compound, space group, case, method, remark, workfunction [eV]
cubic CaSrBa2, "F-43m, No. 216", "(110) surface, 6.6 Å film", HSE, -, 2.35
Ta4W5, P-3m1, "(10-10) surface, 11.7 Å film", HSE, -, 4.14
rhombohedral Al4CoRh2Ir, "R-3m, No. 166", "(10-10) surface, 6.0 Å film", DFT-LDA, doubtful, 4.63
SnHf2, -, "(001)-oriented slab, about 14 Å thick, with Zr for the outermost Hf", GGA-PBEsol, -, 3.73
monoclinic Ga2CuBa8, "C2/m, No. 12", "(001) surface, 15.0 Å film", HSE, -, 2.16
cubic Ga3Y, "Pm-3m, No. 221", "(111) surface, 12.2 Å film", GGA-PBEsol, -, 3.95
Y2GaSi2, -, "(100) film, about 8 Å thick (on the ordered crystal's own axes)", GGA-PBEsol, -, 3.65
SnCu3, -, "(001)-oriented slab, about 10 Å thick, with In for the outermost Sn", GGA-PBEsol, -, 4.40
tetragonal SnIn2ZnSr, "I4mm, No. 107", "(100) surface, 9.5 Å film", HSE, -, 3.92
rhombohedral AlZnAg2Y4, "R-3m, No. 166", "(10-10) surface, 7.3 Å film", BEEF-vdW, -, 3.47
hexagonal Cu4Hf3Si2, "P-62m, No. 189", "(10-10) surface, 21.6 Å film", HSE, -, 3.44
orthorhombic Ba3Ge4, "Immm, No. 71", "(100) surface, 8.5 Å film", HSE, -, 2.72
tetragonal GaZnHf4, "P4/mcc, No. 124", "(101) surface, 6.1 Å film", r²SCAN, -, 3.80
monoclinic MnCr5, "C2/m, No. 12", "(110) surface, 10.6 Å film", r²SCAN, -, 4.01
BaIrGe, P213, "(001) surface, 10.1 Å film", r²SCAN, -, 2.67
Rh2Ir, -, "(001)-oriented slab, about 11 Å thick, with Ni for the outermost Ir", DFT-LDA, -, 4.97